[r2SCAN+rVV10] amorphous silicon germanium zirconium oxide (Ge/(Si+Ge+Zr) = 0.3, Zr/(Si+Ge+Zr) = 0.12) (remark: a learned potential made the glass; the cells have voids): harmonic phonon specific heat at 500 K = 0.752 J/g·K, harmonic phonon specific heat at 600 K = 0.795 J/g·K
[r2SCAN+rVV10] a-TaBiAlOx (Ta:Bi:Al = 61:29:10) (remark: a learned potential made the glass): harmonic phonon specific heat at 100 K = 0.129 J/g·K, harmonic phonon specific heat at 150 K = 0.184 J/g·K, harmonic phonon specific heat at 200 K = 0.226 J/g·K, harmonic phonon specific heat at 250 K = 0.258 J/g·K, harmonic phonon specific heat at 300 K = 0.282 J/g·K, harmonic phonon specific heat at 400 K = 0.313 J/g·K
[r2SCAN+rVV10] a-(Ga0.66In0.34)2O3 (remark: a learned potential made the glass): harmonic phonon specific heat at 100 K = 0.186 J/g·K, harmonic phonon specific heat at 150 K = 0.274 J/g·K, harmonic phonon specific heat at 200 K = 0.343 J/g·K, harmonic phonon specific heat at 250 K = 0.395 J/g·K, harmonic phonon specific heat at 300 K = 0.433 J/g·K, harmonic phonon specific heat at 400 K = 0.482 J/g·K
[r2SCAN+rVV10] a-SiBYOx (Si:B:Y = 36:35:29) (remark: a learned potential made the glass): harmonic phonon specific heat at 100 K = 0.240 J/g·K, harmonic phonon specific heat at 150 K = 0.364 J/g·K, harmonic phonon specific heat at 200 K = 0.465 J/g·K, harmonic phonon specific heat at 250 K = 0.549 J/g·K, harmonic phonon specific heat at 300 K = 0.618 J/g·K, harmonic phonon specific heat at 400 K = 0.723 J/g·K
[r2SCAN+rVV10] a-Ge–Te–Se (16 at.% Ge, 9 at.% Te and 75 at.% Se) (remark: a learned potential made the glass): harmonic phonon specific heat at 100 K = 0.214 J/g·K, harmonic phonon specific heat at 150 K = 0.253 J/g·K, harmonic phonon specific heat at 200 K = 0.272 J/g·K, harmonic phonon specific heat at 250 K = 0.282 J/g·K, harmonic phonon specific heat at 300 K = 0.288 J/g·K, harmonic phonon specific heat at 400 K = 0.294 J/g·K
[r2SCAN+rVV10] a-SiMgAlOx (Si:Mg:Al = 53:30:17) (remark: a learned potential made the glass): harmonic phonon specific heat at 100 K = 0.272 J/g·K, harmonic phonon specific heat at 150 K = 0.440 J/g·K, harmonic phonon specific heat at 200 K = 0.579 J/g·K, harmonic phonon specific heat at 250 K = 0.693 J/g·K, harmonic phonon specific heat at 300 K = 0.786 J/g·K, harmonic phonon specific heat at 400 K = 0.920 J/g·K
[r2SCAN+rVV10] a-ZnGeWOx (Zn:Ge:W = 71:15:14) (remark: a learned potential made the glass): harmonic phonon specific heat at 100 K = 0.210 J/g·K, harmonic phonon specific heat at 150 K = 0.294 J/g·K, harmonic phonon specific heat at 200 K = 0.357 J/g·K, harmonic phonon specific heat at 250 K = 0.404 J/g·K, harmonic phonon specific heat at 300 K = 0.438 J/g·K, harmonic phonon specific heat at 400 K = 0.484 J/g·K
[r2SCAN+rVV10] a-TiPbNbOx (Ti:Pb:Nb = 51:40:9) (remark: a learned potential made the glass): harmonic phonon specific heat at 100 K = 0.173 J/g·K, harmonic phonon specific heat at 150 K = 0.242 J/g·K, harmonic phonon specific heat at 200 K = 0.295 J/g·K, harmonic phonon specific heat at 250 K = 0.334 J/g·K, harmonic phonon specific heat at 300 K = 0.362 J/g·K, harmonic phonon specific heat at 400 K = 0.398 J/g·K
[r2SCAN+rVV10] a-Ge–P–Te (18 at.% Ge, 7 at.% P and 75 at.% Te) (remark: a learned potential made the glass): harmonic phonon specific heat at 100 K = 0.177 J/g·K, harmonic phonon specific heat at 150 K = 0.199 J/g·K, harmonic phonon specific heat at 200 K = 0.209 J/g·K, harmonic phonon specific heat at 250 K = 0.214 J/g·K, harmonic phonon specific heat at 300 K = 0.217 J/g·K, harmonic phonon specific heat at 400 K = 0.220 J/g·K
[r2SCAN+rVV10] amorphous Ge23P7Se39S31 (remark: a learned potential made the glass): harmonic phonon specific heat at 500 K = 0.403 J/g·K, harmonic phonon specific heat at 600 K = 0.408 J/g·K
[r2SCAN+rVV10] a-SiN (atomic ratio Si:N = 58:42, density 2.467 g/cm³) (remark: a learned potential made the glass): harmonic phonon specific heat at 500 K = 0.926 J/g·K, harmonic phonon specific heat at 600 K = 0.977 J/g·K
[r2SCAN+rVV10] a-ZnInWOx (Zn:In:W = 61:33:6) (remark: a learned potential made the glass): harmonic phonon specific heat at 100 K = 0.197 J/g·K, harmonic phonon specific heat at 150 K = 0.279 J/g·K, harmonic phonon specific heat at 200 K = 0.340 J/g·K, harmonic phonon specific heat at 250 K = 0.384 J/g·K, harmonic phonon specific heat at 300 K = 0.415 J/g·K, harmonic phonon specific heat at 400 K = 0.454 J/g·K
[r²SCAN] Fe–Co–B metallic glass (70 at.% Fe, 18 at.% Co and 12 at.% B) (remark: a learned potential made the glass): harmonic phonon specific heat at 500 K = 0.466 J/g·K, harmonic phonon specific heat at 600 K = 0.473 J/g·K
[r2SCAN+rVV10] a-Ge–As–Sb–Te (14 at.% Ge, 8 at.% As, 14 at.% Sb and 64 at.% Te) (remark: a learned potential made the glass): harmonic phonon specific heat at 100 K = 0.177 J/g·K, harmonic phonon specific heat at 150 K = 0.197 J/g·K, harmonic phonon specific heat at 200 K = 0.205 J/g·K, harmonic phonon specific heat at 250 K = 0.209 J/g·K, harmonic phonon specific heat at 300 K = 0.212 J/g·K, harmonic phonon specific heat at 400 K = 0.214 J/g·K
[r2SCAN+rVV10] a-Si0.286B0.414N0.3:H (30 at.% H, density 1.978 g/cm³) (remark: a learned potential made the glass): harmonic phonon specific heat at 500 K = 1.38 J/g·K, harmonic phonon specific heat at 600 K = 1.51 J/g·K
[r2SCAN+rVV10] a-Si0.183C0.606N0.211:H (29 at.% H, density 1.940 g/cm³) (remark: a learned potential made the glass): harmonic phonon specific heat at 100 K = 0.240 J/g·K, harmonic phonon specific heat at 150 K = 0.413 J/g·K, harmonic phonon specific heat at 200 K = 0.582 J/g·K, harmonic phonon specific heat at 250 K = 0.743 J/g·K, harmonic phonon specific heat at 300 K = 0.892 J/g·K, harmonic phonon specific heat at 400 K = 1.15 J/g·K
[r²SCAN] Fe–Zr–Si metallic glass (77 at.% Fe, 11 at.% Zr and 12 at.% Si) (remark: a learned potential made the glass): harmonic phonon specific heat at 100 K = 0.236 J/g·K, harmonic phonon specific heat at 150 K = 0.320 J/g·K, harmonic phonon specific heat at 200 K = 0.364 J/g·K, harmonic phonon specific heat at 250 K = 0.389 J/g·K, harmonic phonon specific heat at 300 K = 0.404 J/g·K, harmonic phonon specific heat at 400 K = 0.420 J/g·K
[r2SCAN+rVV10] amorphous Ge50Sn15S35 (remark: a learned potential made the glass): harmonic phonon specific heat at 100 K = 0.236 J/g·K, harmonic phonon specific heat at 150 K = 0.296 J/g·K, harmonic phonon specific heat at 200 K = 0.327 J/g·K, harmonic phonon specific heat at 250 K = 0.345 J/g·K, harmonic phonon specific heat at 300 K = 0.355 J/g·K, harmonic phonon specific heat at 400 K = 0.366 J/g·K
[r2SCAN+rVV10] a-Si–Se (35 at.% Si and 65 at.% Se) (remark: a learned potential made the glass): harmonic phonon specific heat at 100 K = 0.225 J/g·K, harmonic phonon specific heat at 150 K = 0.283 J/g·K, harmonic phonon specific heat at 200 K = 0.321 J/g·K, harmonic phonon specific heat at 250 K = 0.345 J/g·K, harmonic phonon specific heat at 300 K = 0.361 J/g·K, harmonic phonon specific heat at 400 K = 0.380 J/g·K
[r2SCAN+rVV10] a-Si–Se (49 at.% Si and 51 at.% Se) (remark: a learned potential made the glass): harmonic phonon specific heat at 500 K = 0.437 J/g·K, harmonic phonon specific heat at 600 K = 0.444 J/g·K
[r²SCAN] amorphous Co75Ti14B11 (remark: a learned potential made the glass): harmonic phonon specific heat at 100 K = 0.236 J/g·K, harmonic phonon specific heat at 150 K = 0.327 J/g·K, harmonic phonon specific heat at 200 K = 0.377 J/g·K, harmonic phonon specific heat at 250 K = 0.407 J/g·K, harmonic phonon specific heat at 300 K = 0.426 J/g·K, harmonic phonon specific heat at 400 K = 0.447 J/g·K
[r2SCAN+rVV10] a-TaSiHfOx (Ta:Si:Hf = 44:31:25) (remark: a learned potential made the glass): harmonic phonon specific heat at 500 K = 0.406 J/g·K, harmonic phonon specific heat at 600 K = 0.424 J/g·K
[r2SCAN+rVV10] a-Zr-Si-O-N (cation ratio Zr:Si = 51:49, N/(N+O) = 0.33) (remark: a learned potential made the glass): harmonic phonon specific heat at 100 K = 0.185 J/g·K, harmonic phonon specific heat at 150 K = 0.296 J/g·K, harmonic phonon specific heat at 200 K = 0.388 J/g·K, harmonic phonon specific heat at 250 K = 0.462 J/g·K, harmonic phonon specific heat at 300 K = 0.520 J/g·K, harmonic phonon specific heat at 400 K = 0.602 J/g·K
[r2SCAN+rVV10] a-Ge–Si–Te–S (44 at.% Ge, 13 at.% Si, 13 at.% Te and 30 at.% S) (remark: a learned potential made the glass): harmonic phonon specific heat at 100 K = 0.230 J/g·K, harmonic phonon specific heat at 150 K = 0.291 J/g·K, harmonic phonon specific heat at 200 K = 0.327 J/g·K, harmonic phonon specific heat at 250 K = 0.349 J/g·K, harmonic phonon specific heat at 300 K = 0.363 J/g·K, harmonic phonon specific heat at 400 K = 0.379 J/g·K